First-principles data

Formula, Case, Theory, Remark, Result
gas-phase dissociative ionization e⁻ + SiCl3(OtBu) → SiCl2(OtBu)⁺ + Cl + 2 e⁻, -, r²SCAN-D4//ωB97X-D3(BJ), not checked against measurements, thermochemical reaction threshold ΔE(0 K) 11.70 eV
Si–H bond scission by OH⁻(aq) in the SiGe model cluster SiH(GeH3)F–H, "3 further explicit waters, etchant at 1 mol/L, an alternative to the lowest path found, associative path", PBE0-D3(BJ)/SMD//B3LYP-D4, "this method missed its lab check; rough, as a constrained structure stands in for a saddle", ΔG‡ at 25 °C (maximum rise in G from the reactants or any prior minimum) 47.9 kJ/mol